Calculated properties

[DFT (r2SCAN)] NaTlSe (space group P4/nmm): average electron effective mass = 0.28 m₀
[r2SCAN+rVV10] KIr2Sb2 (space group I4/mmm): smallest principal value of ħω_p = 2.27 eV, solar absorptance of a flat surface = 58 %, intermediate-to-maximum principal plasma frequency ratio = 1, volume-normalized absorption cross-section of a small spherical particle in water, averaged over λ = 400–700 nm = 16.4 μm² per μm³
[DFT (r2SCAN)] cubic KBaSb (space group #216): optical dielectric constant = 5.52, frequency of the lowest-lying optic mode at the zone centre = 93 1/cm, highest optical phonon frequency for q → 0 including the nonanalytic term = 137 1/cm
[DFT (r2SCAN)] orthorhombic UHf2C3 (space group #71): crystal density = 12.95 g/cm^3, ΔE vs. competing phases = 22 meV/atom, cohesion energy = 7.63 eV atom⁻¹, electronic density of states at the Fermi level N(E_F) = 0.38 per eV per atom
[hybrid DFT (HSE06)] cubic RbPbF3: calculated smallest direct gap = 3.87 eV
[DD-r2SCANH with spin-orbit coupling] orthorhombic K2AuBi (space group #63): calculated E_g = 1.57 eV
[r2SCAN, of the electrons alone, at long wavelengths] tetragonal SrUON2 (space group #123): refractive index = 2.968, refractive index anisotropy (Δn) = 0.765
[DFT (PBEsol)] CaNi2As2 (space group I4/mmm): resistivity of a square wire of width 8 nm at 300 K = 24.0 μΩ·cm